First-principles data

At the HISS level, a dangling bond of C3≡Si• type near the SiO$_{2}$/4H-SiC(11$\bar{2}$0) interface (0.8 Å into the 4H-SiC from interface 2, total charge +1, reaction: Si-H + H in a bond of the channel → bare Si + H2) (remark: one path at one site in one model; an end point may not be fully relaxed; the path dips below its start; the same calculation in HSE06 missed its lab check) shows an energy of the initial state relative to the neutral dangling bond alone, H2 in the gas and a hole at the valence edge of 4H-SiC of -1.20 eV. At the DFT-r2SCAN level, a dangling bond of Si3≡C• type near the Al$_{2}$O$_{3}$/4H-SiC(0001) interface (1.0 Å into the 4H-SiC from interface 2, the C face, (000-1), of 4H-SiC against Al2O3, total charge +1, reaction: among the atoms of C-H + H in a bond of the channel, a step that breaks C-Si, C-H and Si-H and forms C-H, C-Si and O-Al) (remark: one path at one site in one model; the same calculation in HSE06 missed its lab check) shows an energy of the initial state relative to the neutral dangling bond alone, H2 in the gas and a hole at the valence edge of 4H-SiC of -1.57 eV and an energy of the final state relative to the neutral dangling bond alone, H2 in the gas and a hole at the valence edge of 4H-SiC of -1.10 eV.